harmonic transition-state theory on optB88-vdW//rev-vdW-DF2 gives the F-transfer step from adsorbed IrF<sub>6</sub> to the Ir(111) surface, IrF<sub>6</sub>* → IrF<sub>5</sub>* + F* (remark: the same calculation in rev-vdW-DF2 missed its lab check on barriers) a log10 of the forward rate constant in s⁻¹ at 200 °C of 10.5, a log10 of the forward rate constant in s⁻¹ at 300 °C of 10.8, a log10 of the forward rate constant in s⁻¹ at 400 °C of 11.1, a log10 of the backward rate constant in site⁻¹ s⁻¹ at 300 °C and unit coverages of 4.5 and a log10 of the reaction probability per gas-surface collision at 300 °C of 0.0.
harmonic transition-state theory on optB88-vdW//rev-vdW-DF2 predicts that the reaction Ru(EtCp)(dmpd)* → Ru(cyclo[C(CH2CH3)CCHCHCH])(dmpd)* + H* on Ru(10-15) (dmpd: 2,4-dimethylpentadienyl) (remark: the same calculation in rev-vdW-DF2 missed its lab check on barriers; the barrier may be far too high, as the path may not begin at the reactant's lowest pose) has a log10 of the forward rate constant in s⁻¹ at 200 °C of 2.1, a log10 of the forward rate constant in s⁻¹ at 300 °C of 4.0, a log10 of the forward rate constant in s⁻¹ at 400 °C of 5.3, a log10 of the backward rate constant in site⁻¹ s⁻¹ at 300 °C and unit coverages of -8.7 and a log10 of the reaction probability per gas-surface collision at 300 °C of 0.0.
harmonic transition-state theory on optB88-vdW//rev-vdW-DF2 predicts that the elementary reaction chain-C6* → CCCCC* + C* over Mo(321) (chain-C6: a chain of bare carbon atoms) (remark: the same calculation in rev-vdW-DF2 missed its lab check on barriers) has a log10 of the forward rate constant in s⁻¹ at 200 °C of 1.4, a log10 of the forward rate constant in s⁻¹ at 300 °C of 3.4, a log10 of the forward rate constant in s⁻¹ at 400 °C of 4.8 and a log10 of the backward rate constant in site⁻¹ s⁻¹ at 300 °C and unit coverages of 0.5.
harmonic transition-state theory on rev-vdW-DF2 predicts that the reaction AlCpI* → Al(Cp)* + I* on Al/Sc-terminated Al3Sc(111) (remark: this method missed its lab check on barriers) has a log10 of the forward rate constant in s⁻¹ at 200 °C of 11.6, a log10 of the forward rate constant in s⁻¹ at 300 °C of 11.7, a log10 of the forward rate constant in s⁻¹ at 400 °C of 11.8 and a log10 of the backward rate constant in site⁻¹ s⁻¹ at 300 °C and unit coverages of 10.2.
harmonic transition-state theory on r2SCAN+rVV10//rev-vdW-DF2 predicts that *CH<sub>2</sub>CHCH → *CHCHCH + *H on t-WSi<sub>2</sub>(112) (tetragonal phase, Si-terminated) (remark: the same calculation in rev-vdW-DF2 missed its lab check on barriers) has a log10 of the forward rate constant in s⁻¹ at 200 °C of -2.7, a log10 of the forward rate constant in s⁻¹ at 300 °C of 0.1, a log10 of the forward rate constant in s⁻¹ at 400 °C of 2.1 and a log10 of the backward rate constant in site⁻¹ s⁻¹ at 300 °C and unit coverages of 0.3.
harmonic transition-state theory on rev-vdW-DF2 predicts that C<sub>2</sub>H<sub>4</sub>* → CH<sub>2</sub>CH* + H* on the Si/Ti-terminated C54-TiSi<sub>2</sub>(131) surface (lattice parameters a < b < c) (remark: this method missed its lab check on barriers; the barrier may be too low, as DFT didn't follow the whole path) has a log10 of the forward rate constant in s⁻¹ at 200 °C of 5.6, a log10 of the forward rate constant in s⁻¹ at 300 °C of 7.0, a log10 of the forward rate constant in s⁻¹ at 400 °C of 8.0, a log10 of the backward rate constant in site⁻¹ s⁻¹ at 300 °C and unit coverages of 5.3 and a log10 of the reaction probability per gas-surface collision at 300 °C of 0.0.
harmonic transition-state theory on optB88-vdW//rev-vdW-DF2 gives the N-transfer step from adsorbed CCN to the Rh(211) surface, CCN* → C2* + N* (remark: the same calculation in rev-vdW-DF2 missed its lab check on barriers) a log10 of the forward rate constant in s⁻¹ at 200 °C of -4.2, a log10 of the forward rate constant in s⁻¹ at 300 °C of -1.2, a log10 of the forward rate constant in s⁻¹ at 400 °C of 0.9 and a log10 of the backward rate constant in site⁻¹ s⁻¹ at 300 °C and unit coverages of -5.5.
harmonic transition-state theory on rev-vdW-DF2 predicts that the reaction CH3NH* → CH3* + NH* on Si-terminated tetragonal MoSi2(112) (remark: this method missed its lab check on barriers) has a log10 of the forward rate constant in s⁻¹ at 200 °C of -9.8, a log10 of the forward rate constant in s⁻¹ at 300 °C of -5.8, a log10 of the forward rate constant in s⁻¹ at 400 °C of -2.9 and a log10 of the backward rate constant in site⁻¹ s⁻¹ at 300 °C and unit coverages of -12.6.